First-principles data

r²SCAN+rVV10 predicts that the Nb(110)/1L PdS₂ contact (remark: the sheet didn't stay whole) has a unrelaxed work of separation of 5.851 J/m², a spacing of 1.809 Å, a work function of the contact of 4.748 eV and a change of vacuum level on adding the sheet of 0.730 eV.